Simulation summary

crystal, case, theory, remark, gain of s electrons in the atom's sphere (relative to the same atom without the defect)
amorphous InGaZnO4 of low density (5.24 g/cm³), "In atom (with a share of the trapped electrons; neighbours O at 2.06, 2.21, 2.23, 2.31 and 2.33 Å; nearest metal In at 2.74 Å; 2.71 Å from the defect) at interstitial H (charge -1; as a hydroxyl; nearest metals Zn at 2.6 Å, In at 2.7 Å, In at 2.7 Å, Ga at 3.0 Å and Ga at 3.3 Å)", DFT (r2SCAN), "a learned potential made the glass; metals trap two of the electrons, and in HSE06 such forms are almost never as stable as charge +1; includes a lasting rearrangement of the glass", 0.06